Simulation summary

| Formula | Case | Functional | Remark | Log10 of the prefactor in s⁻¹ (including the zero-point term, 25 °C) | Log10 of the prefactor in s⁻¹ (including the zero-point term, 400 °C) | Log10 of the prefactor in s⁻¹ (including the zero-point term, 900 °C) |
|---|---|---|---|---|---|---|
| ZrO2 glass | reaction Zr-O + HBr → Zr-Br + H-O of one molecule with one Zr-O bond, at one 2.18 Å bond picked as typical, with the attacked Zr bonded to 7 O, and the leaving O to 3 Zr at angles of 102° and 103° to the bond | transition-state theory on r²SCAN+rVV10 | not checked against measurements; a learned potential made the glass; other bonds change too; the attacked bond doesn't fully break; no tunnelling or back reaction | 13.0 | 12.9 | 12.8 |